AgPb2ClBr4 [C2/m], (100) surface, 5.9 Å film / HSE12 / theoretical band gap 3.37 eV